DFT results

Cr5AlSi4 (space group #123) | DFT-PBEsol | energy of formation -0.11 eV per atom